Calculated properties

Within r2SCAN meta-GGA, C_O defect near the interface between amorphous HfO2 and the amorphous In3GaZn2O8 beneath it (within non-crystalline In3GaZn2O8, 0.5 Å from interface no. 1) (remark: one site in one model; shallow levels aren't counted; the defect moves or rebonds away from this site) is found to have an equilibrium charge state over the entire bandgap of amorphous In3GaZn2O8 of 6 e.
Within HSE06 hybrid DFT, Ga_Al defect near the interface between amorphous Al2O3 and the amorphous In3GaZn2O8 beneath it (4-coordinated site (all O) in amorphous Al2O3, 0.5 Å away from interface 1) (remark: one site in one model; shallow levels aren't counted) is found to have an equilibrium charge state over the entire bandgap of amorphous In3GaZn2O8 of 0.00 e.